[r2SCAN] Ti2PbSrO6 (I4mm, #107): electron DOS mass = 1.684 m_e, lightest principal electron mass = 0.517 m_e, m*_e along the heaviest axis = 27.725 m_e, vertical energy gap from the conduction band edge to the next band up = 0.68 eV, DOS effective mass m_d* for holes = 2.345 m_e, effective hole mass m_h* along the direction of smallest mass = 0.743 m_e
[r2SCAN] AuAgBr2 (C2/m, #12): electron DOS mass = 0.62 m_e, lightest principal electron mass = 0.30 m_e, m*_e along the heaviest axis = 1.01 m_e, vertical energy gap from the conduction band edge to the next band up = 1.52 eV, DOS effective mass m_d* for holes = 0.74 m_e, effective hole mass m_h* along the direction of smallest mass = 0.42 m_e
[r2SCAN] HgSnB2O6 (R-3, #148): electron DOS mass = 0.46 m_e, lightest principal electron mass = 0.39 m_e, m*_e along the heaviest axis = 0.65 m_e, vertical energy gap from the conduction band edge to the next band up = 3.48 eV, DOS effective mass m_d* for holes = 5.65 m_e, effective hole mass m_h* along the direction of smallest mass = 1.51 m_e
[r2SCAN] InCrF4 (P4/mmm): electron DOS mass = 2.86 m_e, lightest principal electron mass = 0.75 m_e, vertical energy gap from the conduction band edge to the next band up = 0.75 eV, DOS effective mass m_d* for holes = 5.04 m_e, effective hole mass m_h* along the direction of smallest mass = 2.65 m_e, hole effective mass in the heaviest direction = 4.09 m_e
[r2SCAN] NbKS2 (P6_3/mmc, #194): electron DOS mass = 4.09 m_e, lightest principal electron mass = 0.68 m_e, m*_e along the heaviest axis = 0.99 m_e, vertical energy gap from the conduction band edge to the next band up = 0.51 eV, DOS effective mass m_d* for holes = 0.55 m_e, effective hole mass m_h* along the direction of smallest mass = 0.42 m_e
[r²SCAN+rVV10] SnPb3Se3I2 (P3m1, #156): electron DOS mass = 0.33 m_e, lightest principal electron mass = 0.30 m_e, m*_e along the heaviest axis = 0.62 m_e, vertical energy gap from the conduction band edge to the next band up = 0.90 eV, DOS effective mass m_d* for holes = 0.25 m_e, effective hole mass m_h* along the direction of smallest mass = 0.19 m_e
[r²SCAN+D4] GaTeBr (Pnnm, #58): electron DOS mass = 1.21 m_e, minimum interband spacing to the next-higher band over near-edge electron states = 0.00 eV, lightest principal electron mass = 0.22 m_e, m*_e along the heaviest axis = 2.33 m_e, vertical energy gap from the conduction band edge to the next band up = 0.19 eV, DOS effective mass m_d* for holes = 1.01 m_e
[r²SCAN+rVV10] SnAsPS (Pmn2_1, #31): electron DOS mass = 0.70 m_e, lightest principal electron mass = 0.21 m_e, m*_e along the heaviest axis = 0.37 m_e, vertical energy gap from the conduction band edge to the next band up = 0.56 eV, DOS effective mass m_d* for holes = 0.87 m_e, effective hole mass m_h* along the direction of smallest mass = 0.24 m_e
[r²SCAN+D4] ZrNI (R-3m): electron DOS mass = 2.77 m_e, minimum interband spacing to the next-higher band over near-edge electron states = 1.23 eV, lightest principal electron mass = 0.57 m_e, vertical energy gap from the conduction band edge to the next band up = 1.28 eV, DOS effective mass m_d* for holes = 1.65 m_e, smallest separation ΔE_min to the next band for near-edge hole states = 0.00 eV
[r2SCAN] Mn2ThBa2As4 (R-3m, #166): electron DOS mass = 2.04 m_e, lightest principal electron mass = 0.46 m_e, m*_e along the heaviest axis = 3.19 m_e, vertical energy gap from the conduction band edge to the next band up = 0.87 eV, DOS effective mass m_d* for holes = 1.47 m_e, effective hole mass m_h* along the direction of smallest mass = 0.47 m_e
[r²SCAN+rVV10] InGaPS (P-3m1): electron DOS mass = 0.15 m_e, lightest principal electron mass = 0.10 m_e, m*_e along the heaviest axis = 0.20 m_e, vertical energy gap from the conduction band edge to the next band up = 1.05 eV, DOS effective mass m_d* for holes = 1.68 m_e, effective hole mass m_h* along the direction of smallest mass = 0.16 m_e
[r2SCAN] Mg4O3CN2 (R-3m, #166): electron DOS mass = 3.46 m_e, lightest principal electron mass = 1.12 m_e, m*_e along the heaviest axis = 6.67 m_e, vertical energy gap from the conduction band edge to the next band up = 2.81 eV, DOS effective mass m_d* for holes = 5.45 m_e, effective hole mass m_h* along the direction of smallest mass = 1.83 m_e
[r²SCAN+rVV10] SrSc2Po4 (P2/c): electron DOS mass = 1.50 m_e, lightest principal electron mass = 0.45 m_e, m*_e along the heaviest axis = 0.89 m_e, vertical energy gap from the conduction band edge to the next band up = 0.00 eV, DOS effective mass m_d* for holes = 0.44 m_e, effective hole mass m_h* along the direction of smallest mass = 0.19 m_e
[r2SCAN] ZnCd2TeO6 (R3, #146): electron DOS mass = 0.23 m_e, lightest principal electron mass = 0.23 m_e, m*_e along the heaviest axis = 0.24 m_e, vertical energy gap from the conduction band edge to the next band up = 4.24 eV, DOS effective mass m_d* for holes = 7.54 m_e, effective hole mass m_h* along the direction of smallest mass = 3.97 m_e
[r²SCAN+rVV10] Ga3FeAs4 (P-4m2, #115): electron DOS mass = 2.15 m_e, lightest principal electron mass = 0.88 m_e, m*_e along the heaviest axis = 2.11 m_e, vertical energy gap from the conduction band edge to the next band up = 0.07 eV, DOS effective mass m_d* for holes = 2.39 m_e, effective hole mass m_h* along the direction of smallest mass = 1.04 m_e
[r²SCAN+rVV10] LiGeBr3 (Pnma, #62): electron DOS mass = 2.67 m_e, lightest principal electron mass = 0.71 m_e, m*_e along the heaviest axis = 2.00 m_e, vertical energy gap from the conduction band edge to the next band up = 0.06 eV, DOS effective mass m_d* for holes = 3.54 m_e, effective hole mass m_h* along the direction of smallest mass = 1.58 m_e
[r²SCAN+rVV10] wurtzite GaSb: electron DOS mass = 0.19 m_e, lightest principal electron mass = 0.09 m_e, m*_e along the heaviest axis = 0.97 m_e, vertical energy gap from the conduction band edge to the next band up = 0.08 eV, DOS effective mass m_d* for holes = 0.64 m_e, effective hole mass m_h* along the direction of smallest mass = 0.35 m_e [observed: GaSb (sphalerite, F-43m): hole mass = 0.39 m_e; GaSb (zincblende, F-43m): electron mass = 0.044 m_e (300 K)]
[r²SCAN+D4] BiI2Br (Immm, #71): electron DOS mass = 1.19 m_e, minimum interband spacing to the next-higher band over near-edge electron states = 2.07 eV, lightest principal electron mass = 0.07 m_e, vertical energy gap from the conduction band edge to the next band up = 2.26 eV, DOS effective mass m_d* for holes = 2.73 m_e, smallest separation ΔE_min to the next band for near-edge hole states = 0.18 eV
[r2SCAN] calcite-type InBO3: electron DOS mass = 0.46 m_e, lightest principal electron mass = 0.40 m_e, m*_e along the heaviest axis = 0.64 m_e, vertical energy gap from the conduction band edge to the next band up = 3.56 eV, DOS effective mass m_d* for holes = 6.50 m_e, effective hole mass m_h* along the direction of smallest mass = 1.38 m_e
[r²SCAN+rVV10] NiTl2SiS4 (I4/mcm, #140): electron DOS mass = 1.325 m_e, lightest principal electron mass = 0.145 m_e, m*_e along the heaviest axis = 1.349 m_e, vertical energy gap from the conduction band edge to the next band up = 0.46 eV, DOS effective mass m_d* for holes = 0.754 m_e, effective hole mass m_h* along the direction of smallest mass = 0.574 m_e
[r²SCAN+rVV10] Pb3GeTe4 (R3m, #160): electron DOS mass = 0.30 m_e, lightest principal electron mass = 0.27 m_e, m*_e along the heaviest axis = 0.37 m_e, vertical energy gap from the conduction band edge to the next band up = 0.24 eV, DOS effective mass m_d* for holes = 0.61 m_e, effective hole mass m_h* along the direction of smallest mass = 0.41 m_e
[r2SCAN] InBiO3 (Pnma, #62): electron DOS mass = 1.10 m_e, lightest principal electron mass = 0.50 m_e, m*_e along the heaviest axis = 0.85 m_e, vertical energy gap from the conduction band edge to the next band up = 0.98 eV, DOS effective mass m_d* for holes = 5.50 m_e, effective hole mass m_h* along the direction of smallest mass = 2.54 m_e
[r2SCAN] Ba2LuSbO6 (Fm-3m): electron DOS mass = 0.37 m_e, lightest principal electron mass = 0.38 m_e, m*_e along the heaviest axis = 0.38 m_e, vertical energy gap from the conduction band edge to the next band up = 0.97 eV, DOS effective mass m_d* for holes = 9.01 m_e, effective hole mass m_h* along the direction of smallest mass = 2.73 m_e
[r2SCAN] ZrIBr (Pnma, #62): electron DOS mass = 5.89 m_e, lightest principal electron mass = 0.38 m_e, m*_e along the heaviest axis = 16.72 m_e, vertical energy gap from the conduction band edge to the next band up = 0.11 eV, DOS effective mass m_d* for holes = 1.48 m_e, effective hole mass m_h* along the direction of smallest mass = 0.84 m_e
[r²SCAN+rVV10] TlOBr (C2/m, #12): electron DOS mass = 0.184 m_e, lightest principal electron mass = 0.169 m_e, m*_e along the heaviest axis = 0.227 m_e, vertical energy gap from the conduction band edge to the next band up = 1.82 eV, DOS effective mass m_d* for holes = 12.545 m_e, effective hole mass m_h* along the direction of smallest mass = 2.01 m_e
[r2SCAN] Mn2K2SbP (P4mm, #99): electron DOS mass = 0.94 m_e, lightest principal electron mass = 0.93 m_e, m*_e along the heaviest axis = 1.14 m_e, vertical energy gap from the conduction band edge to the next band up = 0.23 eV, DOS effective mass m_d* for holes = 2.38 m_e, effective hole mass m_h* along the direction of smallest mass = 0.43 m_e
[r2SCAN] Mn2SeS (R-3m): electron DOS mass = 3.40 m_e, lightest principal electron mass = 1.21 m_e, m*_e along the heaviest axis = 2.53 m_e, vertical energy gap from the conduction band edge to the next band up = 0.60 eV, DOS effective mass m_d* for holes = 0.85 m_e, effective hole mass m_h* along the direction of smallest mass = 0.32 m_e
[r2SCAN] AgFeNa2As2 (P-4m2, #115): electron DOS mass = 9.54 m_e, lightest principal electron mass = 1.88 m_e, m*_e along the heaviest axis = 8.07 m_e, vertical energy gap from the conduction band edge to the next band up = 0.35 eV, DOS effective mass m_d* for holes = 1.32 m_e, effective hole mass m_h* along the direction of smallest mass = 0.25 m_e
[r²SCAN+D4] rhombohedral BiI3: electron DOS mass = 1.81 m_e, minimum interband spacing to the next-higher band over near-edge electron states = 0.10 eV, lightest principal electron mass = 0.69 m_e, m*_e along the heaviest axis = 3.22 m_e, vertical energy gap from the conduction band edge to the next band up = 0.34 eV, DOS effective mass m_d* for holes = 7.41 m_e
[r2SCAN] InCr3Se6 (R-3): electron DOS mass = 2.22 m_e, lightest principal electron mass = 0.71 m_e, m*_e along the heaviest axis = 1.20 m_e, vertical energy gap from the conduction band edge to the next band up = 1.07 eV, DOS effective mass m_d* for holes = 0.48 m_e, effective hole mass m_h* along the direction of smallest mass = 0.35 m_e
[r²SCAN+rVV10] VOBr2 (Immm, #71): electron DOS mass = 1.46 m_e, lightest principal electron mass = 0.37 m_e, m*_e along the heaviest axis = 19.08 m_e, vertical energy gap from the conduction band edge to the next band up = 0.14 eV, DOS effective mass m_d* for holes = 2.11 m_e, effective hole mass m_h* along the direction of smallest mass = 1.21 m_e
[r2SCAN] Ca4LiSb2N (I-4m2, #119): electron DOS mass = 0.58 m_e, lightest principal electron mass = 0.28 m_e, m*_e along the heaviest axis = 2.63 m_e, vertical energy gap from the conduction band edge to the next band up = 0.30 eV, DOS effective mass m_d* for holes = 0.62 m_e, effective hole mass m_h* along the direction of smallest mass = 0.32 m_e